DFT results

crystal; system; method; remark; initial-state O 1s binding-energy shift (relative to its element's mean in the defect-free film) [eV]; initial-state O 1s binding-energy shift (relative to the same atom without the defect) [eV]
low-density amorphous InGaZnO₄ (5.53 g/cm³); "O atom (bonded to 2 In and 1 Zn; 3.18 Å from the defect) at interstitial H (charge +1; as a hydroxyl; nearest metals In at 2.6 Å, Ga at 2.6 Å, In at 3.0 Å, Ga at 3.0 Å and Zn at 3.5 Å)"; r2SCAN; "not checked against measurements; a learned potential made the glass; includes a lasting rearrangement of the glass; without the cell's charged background, about 0.2 eV higher per unit of positive charge; with the core hole its sign may differ"; -0.42; -0.27